Computed values

formula & system & functional & remark & core-level Ta 4f7/2 binding-energy shift (relative to the substrate's own line) [eV] \\
\hline
clean c-TaN(100) with a distorted structure & surface Ta atom (bonded to 5 N, and to F of the adsorbate; 0.7 Å below the adsorbate-free surface's top heavy atom) beside intact adsorbed hexafluorobutadiene, adsorbate coverage of 0.65 per nm² & RPBE ΔSCF on r²SCAN+rVV10 geometries & its lab check passed, but had no case like this; the thin slab distorts; the surface is metastable, as it has a lower form; the slab is probably too thin, so it may be 0.4 eV off; at best metastable, as a reacted form is lower & 0.00 \\